Computed values

Calculations on LaScO3 (lanthanum scandate) (P3m1) with DFT (PBE) yield a mean electron effective mass of 1.04 m_e.

Calculations on SnZnO2 (P21/m) with r2SCAN+D3(BJ) yield a mean electron effective mass of 0.38 m_e.

With TPSS, we obtain for rock-salt SrS (Fm-3m) (at 6 GPa) a mean electron effective mass of 0.38 m_e.

Calculations on LaYO3 (lanthanum yttrium oxide) (P3m1) with DFT (PBEsol) yield a mean electron effective mass of 0.98 m_e.